Computed values

SrPd3In2 in P6mm, no. 183; r2SCAN meta-GGA; electron-phonon resistivity at room temperature along the direction of highest conductivity: 3.85 micro-ohm cm; electrical resistivity anisotropy ratio (max/min): 7.99; ρ_ph(77 K) from Ziman's formula with r2SCAN: 1.88 micro-ohm cm; r2SCAN phonon-limited TCR at room temperature: 0.35 % per K; Drude relaxation time at room temperature (r2SCAN): 23.9 fs; unscreened plasma frequency ω_p from the r²SCAN functional: 4.71 eV
La3Sc4Al5 in P4/mmm, no. 123; the learned potential PET-MAD, at its own relaxed structure and not DFT's; MLIP-relaxed volume: 23.20 Å3/atom; formation energy ΔE_f with structures relaxed and evaluated by a machine-learned interatomic potential: -0.372 eV/atom; energy relative to competing phases from a machine-learning potential at its own optimized geometries: 48 meV atom⁻¹